{"compound": "ScOsP", "space_group": "P-62m", "method": "r2SCAN meta-GGA", "shear elastic modulus [GPa]": 118, "Young's modulus [GPa]": 298}
{"compound": "Tb3WO6(BO3)", "space_group": "P63", "method": "r2SCAN meta-GGA", "shear elastic modulus [GPa]": 67, "Young's modulus [GPa]": 174}
{"compound": "Ba(N3)2", "space_group": "P21/m", "method": "r2SCAN meta-GGA", "shear elastic modulus [GPa]": 12, "Young's modulus [GPa]": 34}
{"compound": "SrNi2(AsO4)2", "space_group": "I41cd", "method": "r2SCAN+U", "shear elastic modulus [GPa]": 54, "Young's modulus [GPa]": 139}
{"compound": "Ti4MnSb2", "space_group": "I4/mcm", "method": "r2SCAN meta-GGA", "shear elastic modulus [GPa]": 59, "Young's modulus [GPa]": 143}
{"compound": "Ti₃Rh₂Cd₃", "space_group": "#189", "method": "r2SCAN meta-GGA", "shear elastic modulus [GPa]": 49, "Young's modulus [GPa]": 132}
{"compound": "dihafnium sulfide", "space_group": "#194", "method": "r2SCAN+rVV10", "shear elastic modulus [GPa]": 83, "Young's modulus [GPa]": 210}
{"compound": "Ca₁₂CrV₇O₃₂", "space_group": "#1", "method": "r2SCAN meta-GGA", "shear elastic modulus [GPa]": 40, "Young's modulus [GPa]": 106}
{"compound": "Ca₂Ga₂GeO₇ melilite", "method": "r2SCAN meta-GGA", "shear elastic modulus [GPa]": 45, "Young's modulus [GPa]": 117}
{"compound": "Hf₂MoSi₂", "space_group": "#127", "method": "r2SCAN meta-GGA", "shear elastic modulus [GPa]": 118, "Young's modulus [GPa]": 292}
{"compound": "ordered ZnSe₀.₂₅S₀.₇₅", "space_group": "#160", "method": "r2SCAN meta-GGA", "shear elastic modulus [GPa]": 34, "Young's modulus [GPa]": 89}
{"compound": "LaPd2In2", "space_group": "P21/m", "method": "r2SCAN meta-GGA", "shear elastic modulus [GPa]": 14, "Young's modulus [GPa]": 40}